Calculated properties

[DFT (PBEsol)] rutile vanadium dioxide(100) surface, 9.1 Å thin film: work function = 5.71 eV; vs measured: VO2 (P21/c): work function 4.81 eV